When rutile SnO2 in P42/mnm (+3% biaxial strain in the (100) plane, other dimensions held) is calculated with DFT (PBEsol) (remark: doubtful: two programs disagree under PBEsol), the total energy per atom referenced to zero strain is 29.21 meV/atom.

When WO3 in P4/nmm (+4.5% shear strain between [100] and [001]) is calculated with MACE-MPA-0 (machine-learned potential), the total energy per atom referenced to zero strain is 5.577 meV/atom and the shear component of the stress tensor is 2.732 GPa.

We ran MACE-MPA-0+D3(BJ) (machine-learned potential) on Cu2ZnSnS4 in I-4 (-1.2% uniaxial strain along [110]) and found that its total energy per atom referenced to zero strain is 0.625 meV/atom and its σ$_{uniaxial}$ (tensile > 0) is -0.854 GPa.

We ran r2SCAN meta-GGA on double perovskite TaLa$_{2}$NaO$_{6}$ (+2.4% biaxial strain in the (100) plane) and found that its total energy per atom referenced to zero strain is 9.426 meV/atom and its average in-plane stress (tensile positive) is 4.612 GPa.

When Bi$_{2}$Ba$_{2}$O$_{7}$ in C2/m, monoclinic (-1.2% biaxial strain in the (010) plane) is calculated with r2SCAN meta-GGA, the total energy per atom referenced to zero strain is 1.281 meV/atom and the average in-plane stress (tensile positive) is -0.605 GPa.

When GaAl3As2P2 in Pm (-4.5% uniaxial strain along [010], other dimensions held) is calculated with DFT (PBEsol), the total energy per atom referenced to zero strain is 21.33 meV/atom and the σ$_{uniaxial}$ (tensile > 0) is -7.267 GPa.

When Si in Ia-3, cubic (-3% uniaxial strain along [110]) is calculated with HSE06 hybrid DFT, the total energy per atom referenced to zero strain is 9.345 meV/atom and the σ$_{uniaxial}$ (tensile > 0) is -5.586 GPa.

When Pb4Sn3S7 in Imm2 (-3% uniaxial strain along [100]) is calculated with HSE12, the total energy per atom referenced to zero strain is 7.839 meV/atom and the σ$_{uniaxial}$ (tensile > 0) is -2.326 GPa.